LAK on r2SCAN geometries predicts that a Zn atom (bonded to 3 O; to 4 O without the defect; 3.45 Å from the defect) at an O vacancy holding one H (charge +1; as H on metal; the missing O was bonded to 1 In, 1 Ga and 2 Zn; nearest metals Zn at 1.9 Å, In at 2.0 Å, Ga at 2.9 Å, Zn at 3.5 Å and Zn at 3.6 Å) in amorphous indium gallium zinc oxide with an atomic ratio of In:Ga:Zn = 5:1:6 (remark: such values missed their lab check; a learned potential made the glass; includes a lasting rearrangement of the glass) has a zinc-67 quadrupolar coupling C_Q of 52.7 MHz. r2SCAN predicts that a Zn atom (bonded to 4 O at 1.91 to 1.97 Å) in InGaZnO4 (amorphous, low density, 5.53 g/cm³) (quenched structure 1, no defects) (remark: such values missed their lab check; a learned potential made the glass) has a zinc-67 quadrupolar coupling C_Q of 43.0 MHz and an EFG asymmetry parameter η of 0.30. HSE06 on r2SCAN geometries gives a Zn atom (bonded to 4 O at 1.91 to 2.04 Å) in amorphous indium gallium zinc oxide with an atomic ratio of In:Ga:Zn = 1:1:2 (quenched structure 5, no defects) (remark: such values missed their lab check; a learned potential made the glass) a zinc-67 quadrupolar coupling C_Q of -13.6 MHz. HSE06 on r2SCAN geometries predicts that a Zn atom (bonded to 5 O; 3.73 Å from the defect) at an O vacancy holding one H (charge +1; as H on metal; the missing O was bonded to 2 In and 1 Zn; nearest metals In at 2.0 Å, Zn at 2.1 Å, In at 2.1 Å, Ga at 3.5 Å and In at 3.5 Å) in amorphous indium gallium zinc oxide with an atomic ratio of In:Ga:Zn = 4:2:3 (remark: such values missed their lab check; a learned potential made the glass) has a zinc-67 quadrupolar coupling C_Q of 21.1 MHz. r2SCAN predicts that a Zn atom (bonded to 4 O at 1.92 to 2.13 Å) (the higher in coupling of 2 such) in amorphous In-Zn oxide (In:Zn = 1:5) (defect-free, quenched sample 2) (remark: such values missed their lab check; a learned potential made the glass) has a zinc-67 quadrupolar coupling C_Q of 28.5 MHz and an EFG asymmetry parameter η of 0.32. HSE06 on r2SCAN geometries gives a Zn atom (bonded to 4 O; 3.37 Å from the defect) at interstitial H (charge -1; as a hydroxyl; nearest metals Ga at 2.4 Å, Ga at 2.5 Å, In at 2.6 Å, Zn at 3.0 Å and In at 3.1 Å) in amorphous indium gallium zinc oxide with an atomic ratio of In:Ga:Zn = 5:1:3 (remark: such values missed their lab check; a learned potential made the glass; it may ionize in a larger cell; metals trap two of the electrons, and in HSE06 such forms are almost never as stable as charge +1; includes a lasting rearrangement of the glass) a zinc-67 quadrupolar coupling C_Q of 15.5 MHz. LAK on r2SCAN geometries predicts that a Zn atom (neighbours O at 1.93, 1.94 and 2.12 Å; H at 1.64 Å; nearest metal Zn at 2.90 Å; 1.64 Å from the defect) at an O vacancy holding one H (charge +1; as H on metal; the missing O was bonded to 4 Zn; nearest metals Zn at 2.1 Å, Zn at 2.3 Å, Zn at 2.4 Å, Zn at 2.6 Å and Zn at 3.3 Å) in amorphous indium gallium zinc oxide with an atomic ratio of In:Ga:Zn = 1:1:4 (remark: such values missed their lab check; a learned potential made the glass; includes a lasting rearrangement of the glass) has a zinc-67 quadrupolar coupling C_Q of 22.4 MHz and an EFG asymmetry parameter η of 0.55. LAK on r2SCAN geometries gives a Zn atom (neighbours O at 1.89, 1.95 and 1.99 Å; H at 1.66 Å; nearest metal Zn at 3.10 Å; 1.66 Å from the defect) at an O vacancy holding two H (charge 0; as two H on metals; the missing O was bonded to 4 Zn; nearest metals Zn at 1.7 Å, Zn at 1.8 Å, Zn at 2.8 Å, Zn at 2.9 Å and Zn at 3.7 Å) in amorphous gallium zinc oxide with an atomic Ga:Zn ratio of 1:5 (remark: such values missed their lab check; a learned potential made the glass) a zinc-67 quadrupolar coupling C_Q of 15.4 MHz and an EFG asymmetry parameter η of 0.82. r2SCAN predicts that a Zn atom (bonded to 4 O; 3.30 Å from the defect) at interstitial H (charge -1; as a hydroxyl; nearest metals Zn at 2.4 Å, Zn at 2.5 Å, Zn at 2.6 Å, Zn at 2.6 Å and Zn at 2.7 Å) in amorphous indium zinc oxide with an atomic In:Zn ratio of 1:3 (remark: such values missed their lab check; a learned potential made the glass; it may ionize in a larger cell; metals trap two of the electrons, and in HSE06 such forms are almost never as stable as charge +1) has a zinc-67 quadrupolar coupling C_Q of 21.1 MHz and an EFG asymmetry parameter η of 0.29. LAK on r2SCAN geometries predicts that a Zn atom (bonded to 4 O at 1.89 to 2.06 Å) in amorphous gallium zinc oxide with an atomic Ga:Zn ratio of 2:1 (quenched structure 2, no defects) (remark: such values missed their lab check; a learned potential made the glass) has a zinc-67 quadrupolar coupling C_Q of 23.8 MHz. r2SCAN predicts that a Zn atom (bonded to 4 O; 3.54 Å from the defect) at interstitial H (charge -1; as a hydroxyl; nearest metals Ga at 2.3 Å, Zn at 2.5 Å, In at 2.7 Å, In at 2.8 Å and Zn at 2.8 Å) in amorphous indium gallium zinc oxide with an atomic ratio of In:Ga:Zn = 2:1:1 (remark: such values missed their lab check; a learned potential made the glass; it may ionize in a larger cell; metals trap two of the electrons, and in HSE06 such forms are almost never as stable as charge +1; includes a lasting rearrangement of the glass; the sign means little, as η is near 1) has a zinc-67 quadrupolar coupling C_Q of 16.1 MHz and an EFG asymmetry parameter η of 0.97. LAK on r2SCAN geometries predicts that a Zn atom (bonded to 4 O; 2.40 Å from the defect) at interstitial H (charge -1; as a hydroxyl; nearest metals Zn at 2.4 Å, In at 2.4 Å, In at 2.8 Å, Zn at 3.0 Å and In at 3.0 Å) in amorphous In-Zn oxide (In:Zn = 1:2) (remark: such values missed their lab check; a learned potential made the glass; it may ionize in a larger cell; metals trap two of the electrons, and in HSE06 such forms are almost never as stable as charge +1) has a zinc-67 quadrupolar coupling C_Q of -18.6 MHz. r2SCAN predicts that a Zn atom (bonded to 4 O at 1.92 to 2.04 Å) in amorphous In-Ga-Zn oxide (In:Ga:Zn = 2:1:2) (defect-free, quenched sample 2) (remark: such values missed their lab check; a learned potential made the glass; the sign means little, as η is near 1) has a zinc-67 quadrupolar coupling C_Q of -17.0 MHz and an EFG asymmetry parameter η of 0.94. HSE06 on r2SCAN geometries gives a Zn atom (neighbours O at 1.93, 1.96, 2.00 and 2.09 Å; nearest metal In at 2.90 Å; 2.22 Å from the defect) at an O vacancy (charge +2; the missing O was bonded to 2 In and 2 Zn; nearest metals Zn at 2.2 Å, Zn at 2.7 Å, In at 2.9 Å, Ga at 3.1 Å and Ga at 3.1 Å) in amorphous indium gallium zinc oxide with an atomic ratio of In:Ga:Zn = 3:1:1 (remark: such values missed their lab check; a learned potential made the glass) a zinc-67 quadrupolar coupling C_Q of 51.5 MHz and an EFG asymmetry parameter η of 0.27. HSE06 on r2SCAN geometries predicts that a Zn atom (neighbours O at 1.95, 1.99, 2.00, 2.07 and 2.46 Å; nearest metal Ga at 2.94 Å; 2.47 Å from the defect) at interstitial H (charge +1; as a hydroxyl; nearest metals Zn at 2.5 Å, Ga at 2.5 Å, In at 2.6 Å, In at 2.8 Å and In at 2.9 Å) in amorphous indium gallium zinc oxide with an atomic ratio of In:Ga:Zn = 3:1:2 (remark: such values missed their lab check; a learned potential made the glass) has a zinc-67 quadrupolar coupling C_Q of 27.8 MHz and an EFG asymmetry parameter η of 0.48. r2SCAN predicts that a Zn atom (bonded to 4 O; 3.32 Å from the defect) at interstitial H (charge -1; as H on metal; nearest metals Zn at 1.6 Å, Zn at 1.7 Å, In at 3.0 Å, Zn at 3.3 Å and In at 3.4 Å) in amorphous In-Zn oxide (In:Zn = 2:1) (remark: such values missed their lab check; a learned potential made the glass; usually not the lowest form at this charge) has a zinc-67 quadrupolar coupling C_Q of -20.6 MHz and an EFG asymmetry parameter η of 0.74. r2SCAN predicts that a Zn atom (bonded to 5 O; 3.02 Å from the defect) at an O vacancy holding one H (charge +1; as H on metal; the missing O was bonded to 1 In and 2 Zn; nearest metals Zn at 2.0 Å, Zn at 2.2 Å, In at 2.5 Å, Zn at 3.0 Å and In at 3.1 Å) in amorphous In-Ga-Zn oxide (In:Ga:Zn = 2:1:3) (remark: such values missed their lab check; a learned potential made the glass) has a zinc-67 quadrupolar coupling C_Q of -20.8 MHz and an EFG asymmetry parameter η of 0.73. r2SCAN gives a Zn atom (bonded to 4 O; 3.06 Å from the defect) at an O vacancy holding two H (charge 0; as two H on metals; the missing O was bonded to 2 In, 1 Ga and 1 Zn; nearest metals Zn at 1.9 Å, Ga at 2.1 Å, In at 2.5 Å, In at 3.1 Å and In at 3.6 Å) in amorphous indium gallium zinc oxide with an atomic ratio of In:Ga:Zn = 3:2:1 (remark: such values missed their lab check; a learned potential made the glass) a zinc-67 quadrupolar coupling C_Q of 33.8 MHz and an EFG asymmetry parameter η of 0.47. r2SCAN gives a Zn atom (bonded to 4 O; 2.87 Å from the defect) at an O vacancy holding two H (charge 0; as two H on metals; the missing O was bonded to 3 In and 1 Zn; nearest metals In at 2.1 Å, In at 2.1 Å, In at 2.1 Å, In at 3.3 Å and In at 3.8 Å) in amorphous indium gallium zinc oxide with an atomic ratio of In:Ga:Zn = 4:1:1 (remark: such values missed their lab check; a learned potential made the glass; includes a lasting rearrangement of the glass) a zinc-67 quadrupolar coupling C_Q of -23.8 MHz and an EFG asymmetry parameter η of 0.45. r2SCAN predicts that a Zn atom (bonded to 4 O at 1.89 to 2.01 Å) in amorphous In-Ga-Zn oxide (In:Ga:Zn = 1:3:2) (defect-free, quenched sample 1) (remark: such values missed their lab check; a learned potential made the glass; the sign means little, as η is near 1) has a zinc-67 quadrupolar coupling C_Q of 16.9 MHz and an EFG asymmetry parameter η of 0.93. r2SCAN predicts that a Zn atom (bonded to 3 O and 1 H; to 5 O without the defect; 1.78 Å from the defect) at an O vacancy holding two H (charge 0; as two H on metals; the missing O was bonded to 2 Ga and 1 Zn; nearest metals Ga at 1.8 Å, Zn at 2.0 Å, Zn at 2.5 Å, Zn at 2.6 Å and Zn at 3.5 Å) in amorphous Ga-Zn oxide (Ga:Zn = 1:2) (remark: such values missed their lab check; a learned potential made the glass; includes a lasting rearrangement of the glass) has a zinc-67 quadrupolar coupling C_Q of 22.6 MHz and an EFG asymmetry parameter η of 0.66.